ferroelectric Pca2_1 Hf$_{0.5}$Zr$_{0.5}$O$_2$(001) film sandwiched between Mo(110) electrodes under short-circuit conditions, 8 cation planes thick, ordered alloy, bcc Mo strained to fit the film, abrupt single-domain model, polarization counted from cubic fluorite, with Hf in place of all the outermost cations at its top interface, polarized away from the top interface | r2SCAN+rVV10 (remark: not checked against measurements) | normal component of the zero-field polarization for the geometry of the film's central layers, measured from centrosymmetric cubic fluorite 55.1 μC cm⁻² | D-field in the middle of the film 55.3 μC cm⁻² | out-of-plane strain at the film centre with respect to bulk constrained to the same in-plane lattice -0.1 % | average out-of-plane polar cation–anion displacement in the bulk 0.29 Å
shorted capacitor of polar (Pca21) Hf0.5Zr0.5O2 (001) on Ti-ended TiN(111) and under Au(111), 8 cation planes thick, ordered alloy, rock-salt TiN and fcc Au strained to fit the film, abrupt single-domain model, polarization counted from cubic fluorite, polarized away from the top interface | r2SCAN+rVV10 (remark: not checked against measurements; the film became distorted at an interface) | normal component of the zero-field polarization for the geometry of the film's central layers, measured from centrosymmetric cubic fluorite 34.8 μC cm⁻² | D-field in the middle of the film 29.8 μC cm⁻² | out-of-plane strain at the film centre with respect to bulk constrained to the same in-plane lattice 0.5 % | average out-of-plane polar cation–anion displacement in the bulk 0.29 Å
short-circuited Mo(110)/wurtzite Al$_{0.67}$Sc$_{0.33}$N(0001)/Mo(110) capacitor, 8 cation planes thick, ordered alloy with zigzag chains of the rarer cation, bcc Mo strained to fit the film, abrupt single-domain model, with Al in place of the metal of the electrode's first plane at its top interface, polarized toward the top interface | r2SCAN+rVV10 (remark: not checked against measurements; an electrode reconstructed) | polarisation perpendicular to the film for its central atomic structure at E = 0, relative to the h-BN-like layered phase 108.7 μC cm⁻² | D-field in the middle of the film 109.6 μC cm⁻² | out-of-plane strain at the film centre with respect to bulk constrained to the same in-plane lattice 0.5 %
a shorted capacitor of wurtzite Al0.67Sc0.33N (0001) on Mo(110) and under Ru(0001), 8 cation planes thick, ordered alloy with zigzag chains of the rarer cation, bcc Mo and hcp Ru strained to fit the film, abrupt single-domain model, polarized toward the top interface | r2SCAN+rVV10 (remark: not checked against measurements) | polarisation perpendicular to the film for its central atomic structure at E = 0, relative to the h-BN-like layered phase 109.8 μC cm⁻² | D-field in the middle of the film 111.3 μC cm⁻² | out-of-plane strain at the film centre with respect to bulk constrained to the same in-plane lattice 0.4 % | average out-of-plane polar cation–anion displacement in the bulk 0.50 Å
a shorted capacitor of polar (Pca21) HfO2 (001) between Mo(110) electrodes, 8 cation planes thick, bcc Mo strained to fit the film, abrupt single-domain model, polarization counted from cubic fluorite, with 1/2 H added for each outermost cation at its top interface, polarized toward the top interface | r2SCAN+rVV10 (remark: not checked against measurements) | normal component of the zero-field polarization for the geometry of the film's central layers, measured from centrosymmetric cubic fluorite 56.9 μC cm⁻² | D-field in the middle of the film 57.7 μC cm⁻² | out-of-plane strain at the film centre with respect to bulk constrained to the same in-plane lattice -0.2 % | average out-of-plane polar cation–anion displacement in the bulk 0.29 Å
Ru(0001)/w-Al$_{0.67}$Sc$_{0.33}$N(0001)/Ru(0001) junction in short circuit, 8 cation planes thick, ordered alloy with zigzag chains of the rarer cation, hcp Ru strained to fit the film, abrupt single-domain model, with 1/3 N removed for each outermost cation at its top interface, polarized away from the top interface | r2SCAN+rVV10 (remark: not checked against measurements) | polarisation perpendicular to the film for its central atomic structure at E = 0, relative to the h-BN-like layered phase 109.2 μC cm⁻² | D-field in the middle of the film 110.4 μC cm⁻² | out-of-plane strain at the film centre with respect to bulk constrained to the same in-plane lattice 0.5 % | average out-of-plane polar cation–anion displacement in the bulk 0.50 Å
hexagonal wurtzite Al$_{0.67}$Sc$_{0.33}$N(0001) slab between the Ti-terminated (111) surfaces of two TiN electrodes shorted together, 8 cation planes thick, ordered alloy with zigzag chains of the rarer cation, rock-salt TiN strained to fit the film, abrupt single-domain model, with 1 N removed and 1 O added for each outermost cation at its top interface, polarized away from the top interface | r2SCAN+rVV10 (remark: not checked against measurements; the electrode is strained by up to 5.6%) | polarisation perpendicular to the film for its central atomic structure at E = 0, relative to the h-BN-like layered phase 110.6 μC cm⁻² | D-field in the middle of the film 112.6 μC cm⁻² | out-of-plane strain at the film centre with respect to bulk constrained to the same in-plane lattice 0.4 %
a shorted capacitor of polar (Pca21) Hf0.5Zr0.5O2 (001) between Ti-ended TiN(111) electrodes, 8 cation planes thick, ordered alloy, rock-salt TiN strained to fit the film, abrupt single-domain model, polarization counted from cubic fluorite, with 1/2 O removed and 1/2 F added for each outermost cation at its top interface, polarized away from the top interface | r2SCAN+rVV10 (remark: not checked against measurements; the film became distorted at an interface) | normal component of the zero-field polarization for the geometry of the film's central layers, measured from centrosymmetric cubic fluorite 49.4 μC cm⁻² | D-field in the middle of the film 48.0 μC cm⁻² | out-of-plane strain at the film centre with respect to bulk constrained to the same in-plane lattice 0.2 % | average out-of-plane polar cation–anion displacement in the bulk 0.29 Å
ferroelectric Pca2_1 Hf$_{0.5}$Zr$_{0.5}$O$_2$(111) film sandwiched between Ru(0001) electrodes under short-circuit conditions, 6 cation planes thick, ordered alloy, hcp Ru strained to fit the film, abrupt single-domain model, polarization counted from cubic fluorite, with Sn in place of all the outermost cations at its top interface, polarized toward the top interface | r2SCAN+rVV10 (remark: not checked against measurements) | normal component of the zero-field polarization for the geometry of the film's central layers, measured from centrosymmetric cubic fluorite 36.1 μC cm⁻² | D-field in the middle of the film 37.1 μC cm⁻² | out-of-plane strain at the film centre with respect to bulk constrained to the same in-plane lattice -0.1 % | average out-of-plane polar cation–anion displacement in the bulk 0.17 Å